CsInO2 [No. 61] was studied in r2SCAN, where its shear modulus equals 18 GPa and its Young's modulus equals 49 GPa. Within PBEsol, the (001) surface plane of calcium gallate [No. 62] is found to have a surface energy of 1.10 J/m².